According to RPBE on rescaled r2SCAN geometries, an added oxygen atom in amorphous Ti$_{47}$N$_{33}$O$_{20}$ (single structural model, most stable position, neighboring titanium atoms at 1.94, 1.99 and 2.12 Å, no zero-point correction) (remark: not checked against measurements; the glass itself settled at a site, which makes this unsure; a cell of the glass isn't fully settled; a most stable site has a host atom moved to another place, and a lower one may have been missed; a learned potential made the glass) has an incorporation energy per atom at the most stable site (triplet O$_2$ gas reference) of -3.84 eV. At the transition-state theory with Eckart tunneling on PBE0-D3(BJ)//ωB97X-D3(BJ) level, the gas-phase silylation ReCl5 + SiHCl3 → Re(SiCl3)Cl4 + HCl (remark: not checked against measurements; strong spin-orbit coupling is left out) shows a log₁₀[k$_∞$(100 °C)/(cm³ molec⁻¹ s⁻¹)] of -29.6, a log₁₀[k$_∞$(200 °C)/(cm³ molec⁻¹ s⁻¹)] of -26.4, a log₁₀[k$_∞$(300 °C)/(cm³ molec⁻¹ s⁻¹)] of -24.4 and a log₁₀[k$_∞$(400 °C)/(cm³ molec⁻¹ s⁻¹)] of -22.9. According to DFT (r2SCAN), near-interface V_O, SiO$_2$ on Si-strained Si$_{0.75}$Ge$_{0.25}$(001) (0.9 Å into the Si0.75Ge0.25 from interface 1, total charge 0, reaction: Si-Si + H2O → Si-OH + H-Si) (remark: one path at one site in one model; the bonds that change differ from those named; the reactants have a lower arrangement; not checked against measurements) has a forward reaction barrier of 0.35 eV and an energy of reaction (final minus initial state) of -1.15 eV. According to transition-state theory on r2SCAN+rVV10, the reaction Si-Si + CH3OH → Si-OCH3 + H-Si of one molecule with one Si-Si bond in amorphous Si$_{40}$C$_{44}$H$_{60}$ (SiC:H, [H] = 42 at.%) (at one 2.4 Å Si–Si bond chosen for both a low-energy transition state and a low-energy product, with the attacked Si bonded to 3 C and 1 Si and the leaving Si bonded to 3 C and 1 Si at 96°, 101° and 118° to the bond) (remark: not checked against measurements; the glass is a bond-switching model; no tunnelling or back reaction) has a log10 prefactor (s⁻¹, incl. ZPE term, 900 °C) of 12.8. According to hybrid DFT (HSE06), Al on Zr's site next to N on O's site in monoclinic ZrO2 (P21/c) (charge -1, spin 1/2, on the O site with 3 Zr at a mean 2.09 Å, about C1 symmetry, nucleus: Zr with 6 O at 2.05 to 2.31 Å and 1 N at 2.22 Å, 2.22 Å from the atom with the most spin) (remark: this charge is never the stable one; the isotropic part lacks core polarization) has an axial hyperfine parameter b of ⁹¹Zr (defined by A∥ = a + 2b) of -0.61 MHz. According to DFT (r2SCAN), the SnS monolayer (SnS structure type) (at -4% biaxial strain, in a form that is relaxed from a start with the two planes slid opposite ways, and the metals close together between the chalcogens, on the polar form's lattice) (remark: not checked against measurements) has a relative energy (polar phase set to zero) of 438.05 meV per 4-atom cell. According to transition-state theory on PBEsol, a single Au adatom at an A step (with a square microfacet) of Pt(111) (remark: the same calculation in r2SCAN+rVV10 missed its lab check on barriers) has a single-path hop rate of a step-attached adatom along the step foot at 25 °C of 920 s⁻¹, a single-path hop rate of a step-attached adatom along the step foot at 100 °C of 74000 s⁻¹, a single-path hop rate of a step-attached adatom along the step foot at 250 °C of 1.1e+07 s⁻¹ and a single-path hop rate of a step-attached adatom along the step foot at 400 °C of 1.8e+08 s⁻¹. At the DFT (r2SCAN) level, an H atom (neighbours Ga at 1.60 Å (which has 4 O); nearest O at 2.68 and 2.69 Å) at an O vacancy holding one H (charge +1; as H on metal; the missing O was bonded to 2 Ga; nearest metals Ga at 1.8 Å, Ga at 2.4 Å, Zn at 2.7 Å, Ga at 2.9 Å and Zn at 3.0 Å) in non-crystalline In–Ga–Zn oxide with [In]:[Ga]:[Zn] = 1:4:1 (remark: such values missed their lab check, which had only other elements; a learned potential made the glass) shows a ²H NMR quadrupolar coupling parameter C_Q of 0.066 MHz and an electric-field-gradient (EFG) asymmetry η of 0.07. At the rev-vdW-DF2 level, the reaction AlCl2* → AlCl* + Cl* on Al-terminated Ni2Al3(10-11) (remark: this method puts whole depositions too far uphill) shows a reaction energy for separately adsorbed reactants and products of -0.50 eV. At the DFT (r2SCAN) level, an O atom (bonded to 3 Ga; 3.85 Å from the defect) (the higher in shift of 2 such) at an O vacancy (charge +2; the missing O was bonded to 3 Ga; nearest metals Ga at 1.7 Å, Ga at 2.1 Å, Ga at 2.8 Å, Ga at 3.1 Å and Ga at 3.6 Å) in non-crystalline Ga$_2$O$_3$ (remark: not checked against measurements; a learned potential made the glass; includes a lasting rearrangement of the glass; without the cell's charged background, about 0.2 eV higher per unit of positive charge; with the core hole its sign may differ) shows a ΔE$_B$(O 1s, initial state) with respect to the pristine-film O average of 0.09 eV and an initial-state contribution to the O 1s binding energy shift, referenced to the same atom with no defect present of 0.57 eV. According to rev-vdW-DF2, the band of the Ga-O stretch of O bonded to Al, Ga and In (mixed with the symmetric In-O stretch of O bonded to Al, Ga and In; one mode per cell) at the reacting site after the step O-H* + O-AlMe2* → (O)2AlMe* + CH4 (earlier: AlMe3 monomer binds at O-H and loses Me as CH4) on amorphous InGaZnO$_4$ slab bearing 6.9 OH per square nanometer of surface (in-plane cell area of 1.2 nm²) (remark: one small patch, and a learned potential made the glass; the product may have lower forms) has a mean length of the bonds involved in the stretch of 1.923 angstrom. According to PBE0-D3(BJ)/SMD//B3LYP-D4, H$_3$O⁺-assisted cleavage of the Zr–O bond by HF in water for the Zr(OH)F$_2$-OZr(OH)$_3$ cluster model of ZrO$_2$ (with 3 extra waters treated explicitly, 1 mol L⁻¹ preassembled etchant, metal first coordinates the incoming group) (remark: this method missed its lab check; includes the metal's uptake of water; the metal may hold too few waters; forms with a further bridge, which can be much lower, were left out) has a G(reactant complex) − G(separated reactants) at 25 °C of -112.9 kJ/mol, a G(TS1) − G(separated reactants) for Zr–F formation at 25 °C of -77.0 kJ/mol, a free-energy difference at 25 °C (first intermediate, with the bond intact and a non-water entering group attached to the metal, minus separated reactants) of -144.8 kJ/mol, a ΔG(TS2, 2 H transfers) vs. separated reactants at 25 °C of -104.0 kJ/mol, a G$_{rel}$ of intermediate 2 after coordination of a new non-water ligand to the metal and before bond cleavage (25 °C, reference: separated reactants) of -151.6 kJ/mol and a ΔG‡ for Zr-O bond cleavage via TS3 measured from the separated reactants at 25 °C of -93.8 kJ/mol. At the DFT (r2SCAN) level, the Mg interstitial ($\mathrm{Mg_{i}}$) in tetragonal Mo$_2$N (I4$_1$/amd) (remark: not checked against measurements; the host's order may not be its lowest; the perfect host can distort, which makes this less sure; the ideal crystal is unstable in this method) shows a solution energy of Mg relative to bulk Mg of 5.76 eV. According to hybrid DFT (HSE06), hydrogen at an interstitial site near the junction of orthorhombic-phase Hf$_{0.5}$Zr$_{0.5}$O$_2$(100) and amorphous SiO$_2$ (depth of 6.4 Å in amorphous SiO$_2$ from interface 1, 1 O neighbor(s) in charge state +1, 1 Si neighbor(s) in charge state -1) (remark: one site in one model; its depth differs with its charge; this method missed its lab check) has a trap energy above the o-Hf$_{0.5}$Zr$_{0.5}$O$_2$ valence band maximum, +1/-1 transition of 4.28 eV, an ε(+1/-1) below the CBM of orthorhombic Hf$_{0.5}$Zr$_{0.5}$O$_2$ of 1.28 eV, an E$_t$ − E$_v$ (+1/-1), a-SiO$_2$ of 4.70 eV and a CTL (+1/-1) depth below the a-SiO$_2$ CBM of 2.77 eV. At the DD-PBE0 on HSE06 geometries level, a Bi-on-La substitution ($\mathrm{Bi_{La}}$) in A-type La$_2$O$_3$ (charge +1, spin 1/2, about C3v symmetry, nucleus: La with 7 O at 2.35 to 2.71 Å, 2.48 Å from the atom with the most spin, mean of 6 alike) (remark: this charge is never the stable one; the isotropic part lacks core polarization) shows an isotropic hyperfine constant a$_{iso}$ of ¹³⁹La of -0.34 MHz and a b(¹³⁹La) (A∥ = a$_{iso}$ + 2b) of 1.35 MHz. According to PBEsol (partly with r2SCAN force constants) + T-matrix and Boltzmann transport, the Zn interstitial ($\mathrm{Zn_{i}}$) in α-GaN (neutral charge state, isotropic average) (remark: the same calculation in r2SCAN missed its lab check) has a concentration of defects at which the phonon thermal conductivity at 300 K falls by 10% of 4.4e+18 per cm³ and a concentration of defects at which the phonon thermal conductivity at 300 K falls by 50% of 6.4e+19 per cm³. At the r2SCAN+rVV10//rev-vdW-DF2 level, the reaction Mo(CH3C(O)CC(CH3)O)(acac)* → Mo(acac)* + CH3C(O)CC(CH3)O* on Mo(110) precovered with 11.4 O per nm² (1.75 nm² cell, acac: acetylacetonate) (remark: the same calculation in rev-vdW-DF2 missed its lab check on clean surfaces' barriers; the layer has a lower arrangement that the search missed; the layer rearranges into a higher form than its reference, and a lower one may exist; the barrier may be too low, as DFT didn't follow the whole path) shows a reverse barrier referenced to the products adsorbed separately of 3.03 eV. At the rev-vdW-DF2 level, the reaction Hf(N(CH3)2)4(NH3)* → Hf(N(CH3)2)3(NH3)* + N(CH3)2* on Hf/N-terminated HfN(100) (remark: this method puts whole depositions too far uphill) shows a reaction energy for separately adsorbed reactants and products of -0.42 eV. According to HSE06 ΔSCF on r2SCAN geometries, Os on Ga's site in CuAu-I ordered InGaAs2 (P-4m2) (In and Ga in alternate (001) planes (the real alloy is mostly random), charge +1, atom: In with 4 As at 2.62 to 2.68 Å, 4.2 Å from the defect) (remark: such values missed their lab check, which had only other elements; one k-point can split like atoms by about 0.3 eV) has an In 3d core-level shift relative to the perfect crystal of 0.15 eV. According to ωB97M-V/SMD//B3LYP-D4, the aqueous cleavage of the Sn-O bond of Sn(CH3)2(OH)-OSn(OH)2CH3 (a cluster model of a tin-oxo resist) by HCl (3 further explicit waters, etchant at 1 mol/L, its parts already together, a path on which the metal first binds the new group) (remark: this method missed its lab check; the vibrations don't confirm a saddle; a lower path may exist; the metal has fewer neighbors than in many solids, so may react far more easily than its film; the metal may hold too few waters; ωB97M-V's barriers on metals are below measured ones; forms with a further bridge, which can be much lower, were left out) has a free energy of activation ΔG$_{act}$ (25 °C, max. rise from reactants or any prior minimum) of 22.5 kJ/mol and a log10 of the Eyring rate constant per bond (s⁻¹) at 25 °C and 1 M preassociated etchant of 8.8. According to DFT (r2SCAN), an interstitial Ca atom in hydrogenated amorphous silicon containing 10 at.% hydrogen (averaged over the lowest-energy site in each cell) (remark: not checked against measurements; a learned potential made the glass) has a (2+/0) thermodynamic transition level above the valence band edge of 0.49 eV. At the hybrid DFT (HSE06) level, an O vacancy near the interface of HfO2/SiO2 on Si(110) (1.2 Å into the amorphous SiO2 from interface 1, the upper (110) face of Si against SiO2, at a site bonded to 2 Si) (remark: one site in one model; a metastable level; not converged with the cell's size; this method missed its lab check) shows an ε(+2/+1) − E$_{VBM}$, Si of 0.20 eV, a depth of the (+2/+1) transition level below the Si conduction band edge of 0.92 eV, an E$_t$ − E$_v$ (+2/+1), a-SiO$_2$ of 3.78 eV, a CTL (+2/+1) depth below the a-SiO$_2$ CBM of 3.69 eV, an E$_t$ − E$_v$ (+2/+1), a-HfO$_2$ of 3.06 eV and a CTL (+2/+1) depth below the a-HfO$_2$ CBM of 2.50 eV. According to HSE06-D3(BJ)//r2SCAN+rVV10, the etch reaction BaF2(s) + 2 NH3(g) → BaF2(NH3)2(g) of bulk crystalline BaF$_2$ (Fm-3m) (remark: only r2SCAN+rVV10 has a lab check's verdict) has an energy change of the overall reaction per etched atom of 2.70 eV. At the RPBE//r2SCAN+rVV10 level, the etch step (*Si)2(*SiH)SiF + HF(g) + H2O(g) → (*Si)2SiF2 + *SiH2 + H2O(g) (HF breaking the Si-Si dimer bond, with H2O as the proton's relay; doped with As; As in place of a subsurface Si, two bonds from the site) on dimerized Si(100)-(2×1) with one terminal Si-H bond per dimer atom (simulation cell of 1.18 nm²) (remark: r2SCAN+rVV10 missed its lab check on barriers; a higher saddle may lie on the way; a state is metallic, and so sensitive to the k-mesh; for very heavy doping, and the dopant's effect is uncertain by about 0.1 eV; the saddle covers only part of the step) shows a forward barrier from the adsorbed state of 1.46 eV. According to hybrid DFT (HSE06), a Si vacancy near the SiO$_2$ interface with fully relaxed (001)-oriented Si$_{0.5}$Ge$_{0.5}$ (Si$_{0.5}$Ge$_{0.5}$ side of interface 2, d = 8.9 Å, NN = 2 Ge + 2 Si) (remark: one site in one model; one charge is only metastable; a nearby site is lower; a lower state of another sort isn't counted; this method missed its lab check; includes rebonding) has a vertical CTL from q = -2 to q = -3 with respect to the Si$_{0.5}$Ge$_{0.5}$ VBM of 1.33 eV, a Franck-Condon shift in the final state of the -2 → -3 charge transition of 0.29 eV, a vertical CTL from q = -3 to q = -2 with respect to the Si$_{0.5}$Ge$_{0.5}$ VBM of 0.85 eV, a Franck-Condon shift in the final state of the -3 → -2 charge transition of 0.19 eV and a ΔQ = (Σ m$_i$ ΔR_i²)^½ between charge states -2 and -3 of 10.2 amu^½ Å. At the r2SCAN+rVV10 level, the nonpolar orthorhombic Pbcn polymorph of HfO$_2$ at cation fractions of 6.25% Sr and 6.25% W (relaxed lattice parameters and positions (zero stress), one Hf$_{28}$Sr$_2$W$_2$O$_{64}$ SQS, no configurational averaging) (remark: not checked against measurements) shows an E − E_Pca2_1 of 33.9 meV per formula unit. At the DFT (r2SCAN) level, tetragonal AlTi (P4/mmm) (L1₀, uniaxial tension along [101], other stresses relaxed) (remark: run without spin, though a magnetic state lies lower at the highest stress) shows a d(Ti–Al) of the most stretched bond at tensile strain ε = 0% of 2.842 angstrom, a d(Ti–Al) of the most stretched bond at tensile strain ε = 1% of 2.870 angstrom, a d(Ti–Al) of the most stretched bond at tensile strain ε = 2.5% of 2.913 angstrom, a d(Ti–Al) of the most stretched bond at tensile strain ε = 5% of 2.984 angstrom, a d(Ti–Al) of the most stretched bond at tensile strain ε = 7.5% of 3.055 angstrom and a d(Ti–Al) of the most stretched bond at tensile strain ε = 10% of 3.126 angstrom. At the ωB97X-D3(BJ) level, the transition state for conversion of WCl$_5$F and HF into WCl$_4$F$_2$ and HCl by homogeneous vapor-phase protonolysis (singlet-state reaction) shows an interatomic distance R(H-Cl) of the incipient bond of 1.47 angstrom and a forming-bond H-Cl Mayer BO of 0.59. At the hybrid DFT (HSE06) level, Co on Ti's site in anatase TiO2 (I41/amd) (charge +2, spin 3/2, about C1 symmetry, nucleus: O with 3 Ti at 1.91 to 2.00 Å, 4.21 Å from the atom with the most spin, mean of 2 alike) (remark: a lower, rearranged state exists) shows an a$_{iso}$(¹⁷O) of -2.34 MHz, an anisotropic ¹⁷O hyperfine coupling constant b (A∥ = a + 2b) of -1.84 MHz, a spin-up minus spin-down electron count in the atom's Voronoi cell of 0.029 electrons, a s contribution to the site's PAW-sphere spin magnetisation of 0.001 electrons and a N$_p$↑ − N$_p$↓ in the atom's PAW sphere of 0.026 electrons. At the DFT (r2SCAN) level, an O atom (bonded to 1 Ga and 3 Zn; 3.48 Å from the defect) at interstitial H (charge -1; as a hydroxyl; nearest metals Ga at 2.4 Å, Zn at 2.6 Å, Zn at 2.7 Å, Zn at 3.1 Å and Ga at 3.2 Å) in amorphous oxide of Ga and Zn in the atomic ratio 2:1 (remark: not checked against measurements; a learned potential made the glass; metals trap two of the electrons; without the cell's charged background, about 0.2 eV higher per unit of positive charge; with the core hole its sign may differ) shows a ΔE$_B$(O 1s, initial state) with respect to the pristine-film O average of 0.06 eV and an initial-state contribution to the O 1s binding energy shift, referenced to the same atom with no defect present of -0.01 eV. At the LAK on r2SCAN geometries level, a Ga atom (neighbours O at 1.82, 1.83 and 1.84 Å; H at 1.70 Å; nearest metal Zn at 3.03 Å; 1.7 Å from the defect) at an O vacancy holding one H (charge 0; as H on metal; the missing O was bonded to 2 Ga and 1 Zn; nearest metals Zn at 1.6 Å, Ga at 1.9 Å, Ga at 2.1 Å, Zn at 3.1 Å and Zn at 3.5 Å) in amorphous oxide of Ga and Zn in the atomic ratio 1:2 (remark: a learned potential made the glass; this form is never the stable one in HSE06) shows an atomic s spin population ρ$_s$ in the PAW sphere of 0.006 electrons, a n$_p$↑ − n$_p$↓ within the atomic PAW sphere of 0.009 electrons and a d-projected spin population within the atomic PAW sphere of 0.004 electrons. According to r2SCAN-D4//ωB97X-D3(BJ), the vapor-phase protonolysis (C5H5)Ru(CO)2Et + CH$_3$SH → Ru(C$_2$H$_5$)(CH$_3$S)(CO)$_2$ + CpH (remark: the same calculation in ωB97M-V missed its lab check on transition metals' reaction enthalpies) has a ΔH$_{rxn}$ at 298 K of 115.2 kJ/mol.